Calculated properties

rhombohedral YWN3 (R3c), -1% strain applied along the [11-20] axis by r2SCAN -> strain energy Es 0.467 meV/atom, σ_uniaxial (tensile > 0) -1.560 GPa
CoPt4 (I4/mmm) by r2SCAN -> unit-cell edge length a 2.731 Å, lattice parameter c 19.47 Å, calculated density 19.19 g/cm^3, avg. NN distance rNN 2.669 Å, mean bond length at the Co site for 12-fold coordination 2.663 Å